Computed values

[LAK on r2SCAN geometries] non-crystalline InGaZnO4 formed by cooling at 270 kelvin per picosecond, O atom (neighbours Zn at 1.93 Å (which has 3 O), Zn at 2.02 Å (4 O), In at 2.10 Å (5 O), In at 2.25 Å (6 O); 2.25 Å from the defect) at an O vacancy (charge +2; the missing O was bonded to 1 In and 3 Zn; nearest metals Zn at 1.9 Å, Zn at 2.1 Å, In at 2.6 Å, Zn at 2.9 Å and Ga at 3.3 Å) (remark: such values missed their lab check; a learned potential made the glass; includes a lasting rearrangement of the glass): ¹⁷O NMR quadrupolar coupling parameter C_Q = 2.59 MHz, electric-field-gradient (EFG) asymmetry η = 0.68